Calculated properties

* Mn8InCo15Si8 (space group F-43m): DFT-HSE06 density of states within about 0.4 eV of the Fermi level 0.182 states/eV per atom, spin polarisation near the Fermi level 63.44 %, largest spin moment on one atom 3.590 μB
* orthorhombic TaMo<sub>3</sub>Se<sub>8</sub> (space group Imm2), Sc<sub>Mo</sub> (site 2 of 2), site fraction 1/6: HSE06+D3(BJ) density of states within about 0.4 eV of the Fermi level 0.408 states/eV per atom
* trigonal BaOsFeO<sub>6</sub> (space group P312): DFT-r2SCAN density of states within about 0.4 eV of the Fermi level 0.378 states/eV per atom, largest spin moment on one atom 1.621 μB
* Ag5ZnSb (space group P4/mmm), In substituting for Zn, 25% In: DFT-HSE06 (remark: doubtful) density of states within about 0.4 eV of the Fermi level 0.304 states/eV per atom